Simulation summary

Formula & Symmetry & System & Functional & Remark & Result \\
\hline
VAl$_{5}$ & P6$_{3}$22, No. 182 & - & PBEsol & - & lowest zone-centre optic mode frequency (negative when imaginary) 148.3 cm-1 \\
Ca$_{3}$Ir$_{4}$Si$_{4}$ & I-42m, No. 121 & - & HSE12 & - & mean density of states in a window of roughly ±0.4 eV centred on E$_{F}$ 0.329 states/eV per atom \\
AlB2-type TaB$_{2}$ & - & titanium at the tantalum position, substituted fraction x = 1/8 & r2SCAN & - & ΔE$_{sub}$ -1.63 eV \\
Ca$_{3}$AuAl$_{3}$Ge$_{2}$ & P31m, No. 157 & neutral germanium-on-calcium antisite defect, 27-atom supercell, referenced to the pure elements & r2SCAN & - & energy of formation 2.79 eV \\
LaNi$_{4}$Si$_{2}$ & I4/mcm, No. 140 & - & LDA & doubtful: it includes the strain energy of another functional's geometry & formation energy from the elements -0.65 eV/atom \\
(1 0 0)-oriented Pd$_{8}$As$_{2}$P surface & C2/m, No. 12 & 13.5 Å slab & HSE06 & - & mean density of states in a window of roughly ±0.2 eV centred on E$_{F}$ 0.338 states/eV per atom \\
Nb3NiS6 & P6322 & - & HSE06 & - & highest spin moment of any atom 1.467 μ_B \\
(0 0 1)-oriented BaIrIn$_{2}$ surface & Cmcm, No. 63 & 16.1 Å slab & BEEF-vdW & doubtful: it includes the strain energy of another functional's geometry & specific surface energy 0.70 J/m^2 \\